YOs3B2 (P6/mmm) by PBE -> calculated energy band gap 0.00 eV [experiment: YOs3B2 (orthorhombic): band gap = 0 eV (a metal, no gap)]